1. NaMgBO3 [C2/c], Pb substituting for Na, 1 in 6: r²SCAN cell length a 5.101 Å, b-axis length 8.839 Å, unit-cell parameter c 5.605 Å, mean dopant-site bond length (CN = 8) 2.636 Å, volume change per atom 6.425 %
2. α-gallia, Ge at the Ga position, 25% Ge: GGA-PBE cell length a 5.140 Å, unit-cell parameter c 13.87 Å, mean dopant-site bond length (CN = 6) 2.109 Å, volume change per atom 4.684 %